DFT results

Formula	Space group	Case	Theory	Result
NiIr2Si6	Immm	-	DFT-LDA	density of states within about 0.2 eV of the Fermi energy 0.251 states/eV per atom
W2B	I4/mcm	-2% biaxial strain parallel to (001)	GGA-PBE	density of states within about 0.2 eV of the Fermi energy 0.545 states/eV per atom; strain energy per atom 16.96 meV atom⁻¹; mean in-plane stress σ_∥ (positive = tensile) -11.15 GPa
CPb9	I-4	-	LAK	density of states within about 0.2 eV of the Fermi energy 0.538 states/eV per atom
TiCrN2	P4/mmm	+3.6% [001] uniaxial strain	GGA-PBE	density of states within about 0.2 eV of the Fermi energy 0.360 states/eV per atom; mean carrier speed at the Fermi energy 5.378 10⁵ m/s; spin polarization ratio near the Fermi energy -8.55 %; highest spin magnetic moment among all atomic sites 2.307 μ_B